α-Al2O3 in R-3c was studied in HSE06@PBE, where its calculated lowest direct band-gap energy E<sub>dir</sub> equals 7.686 eV. In the lab, it shows a band gap of 8.8 eV (α, 300 K).

Within MACE-MPA-0 (machine-learned potential), rhombohedral ScLaB<sub>6</sub>C<sub>6</sub> in R3m (remark: without LO-TO splitting) is found to have a highest phonon wavenumber at q = 0 (without LO–TO splitting) of 1168 cm-1.

Mg3GeO4 in Cm (at 3 GPa) was studied in HSE06@PBE, where its calculated lowest direct band-gap energy E<sub>dir</sub> equals 3.826 eV.

monoclinic Ge<sub>2</sub>Sb<sub>2</sub>Te<sub>5</sub> (GST) in Cm was studied in PBEsol, where its atomic volume equals 30 Å3/atom.

Within LDA, Sc1 Se2 Te2 V1 in P6̄m2, hexagonal (+2% biaxial strain in the (0001) plane) is found to have an electronic density of states near the Fermi level (within about 0.2 eV) of 0.702 states/eV per atom, a spin polarization P close to the Fermi level of -22.11 % and a max. atomic spin moment m<sub>s</sub> of 0.646 Bohr magnetons.

CaF2-type platinum dialuminide was studied in PBE, where its B<sub>0</sub> equals 122 GPa.

cubic B<sub>4</sub>Sb<sub>3</sub>P in P-43m was studied in r2SCAN, where its E<sub>form</sub> equals 0.2 eV per atom.

Within PBE, rock-salt ScN in Fm-3m (-3% biaxial strain in the (001) plane) is found to have an E<sub>strain</sub> of 31.59 meV per atom and a ⟨σ<sub>∥</sub>⟩ (tension positive) of -15.77 GPa.

trigonal ordered TiS<sub>0.5</sub>Se<sub>1.5</sub> in P-3m1 (P-3m1 ordered phase, 25% dissimilar pairs) was studied in vdW-DF-C09, where its atomic volume equals 20 Å3/atom.

rhombohedral zinc hafnium tin oxide Zn<sub>2</sub>HfSnO<sub>6</sub> in R3 (pressurized to 8 GPa) was studied in PBEsol, where its effective mass of electrons equals 0.30 mₑ.

InGaPAs in P3m1 (-2.4% biaxial strain in the (0001) plane) was studied in PBEsol (remark: without LO-TO splitting), where its highest phonon wavenumber at q = 0 (without LO–TO splitting) equals 325 cm-1.

Within HSE06@PBE, trigonal AlIn<sub>2</sub>P<sub>2</sub>As in P3m1 (pressurized to 2 GPa) is found to have a calculated energy gap of 1.7 eV.

tetragonal beryllium calcium oxide Be<sub>3</sub>CaO<sub>4</sub> in I-42m was studied in r2SCAN+rVV10, where its G<sub>H</sub> equals 64.61 GPa, its E<sub>VRH</sub> equals 170.9 GPa, its stiffness matrix element C11 equals 308.9 GPa, its stiffness matrix element C12 equals 127.2 GPa and its stiffness matrix element C13 equals 144.6 GPa.

Within PBEsol, orthorhombic nickel niobium silicide NiNbSi<sub>2</sub> in Pmmm is found to have a calculated energy gap of 0.0 eV.

tetragonal lithium lanthanum tungsten selenide LiLaW<sub>2</sub>Se<sub>8</sub> in I-4 was studied in PBEsol, where its ρ equals 6.019 g/cc, its average nearest-neighbour interatomic distance equals 2.440 Å, its unit cell dimension a equals 6.385 Å, its lattice parameter c equals 15.50 Å and its avg. 1NN shell distance (Se site) equals 2.325 Å.

Within PET-OMat-S (machine-learned potential), orthorhombic lithium lead zirconium selenide Li<sub>2</sub>PbZrSe<sub>4</sub> in Pmm2 is found to have an atomic volume of 24 Å3/atom.

monoclinic ordered ZnGe<sub>0.5</sub>Si<sub>0.5</sub>N<sub>2</sub> in P2<sub>1</sub> was studied in r2SCAN, where its calculated lowest direct band-gap energy E<sub>dir</sub> equals 3.310 eV.

rhombohedral potassium titanium sulfide KTiS<sub>2</sub> in R-3m (under biaxial strain of -1.5% in the (11-20) plane) was studied in PBE, where its atomic volume equals 21 Å3/atom.

hexagonal intermetallic MoAg in P-6m2 was studied in EAM (force field) (remark: without LO-TO splitting), where its highest phonon wavenumber at q = 0 (without LO–TO splitting) equals 190 cm-1.

trigonal tungsten rhenium oxide W<sub>2</sub>ReO<sub>9</sub> in P-3m1 was studied in PBEsol, where its electronic density of states near the Fermi level (within about 0.4 eV) equals 0.140 states/eV per atom.

Within r2SCAN, Cu2AgSn in Fm-3m (+0.75% biaxial strain in the (001) plane) is found to have an atomic volume of 16 Å3/atom.

Cd2SbCl in R-3m was studied in PET-OMat-S (machine-learned potential), where its E<sub>form</sub> equals -0.3 eV per atom.

A sheet of SnTiSSe<sub>3</sub> (uniaxial strain ε<sub>xx</sub> = +1%, x ∥ shortest lattice vector) was studied in LDA, where its E<sub>strain</sub> equals 0.717 meV per atom and its σ<sub>2D</sub> (uniaxial, tensile positive) equals 0.606 N/m.

monoclinic PbGe<sub>3</sub>Si<sub>2</sub>N<sub>8</sub> in Pm (uniaxially strained by -1.2% along [010]) was studied in PBE, where its unit cell dimension a equals 8.015 Å, its cell length b equals 3.070 Å, its lattice parameter c equals 8.167 Å, its ρ equals 5.552 g/cc, its average nearest-neighbour interatomic distance equals 1.814 Å and its shortest Pb nearest-neighbour distance equals 2.088 Å.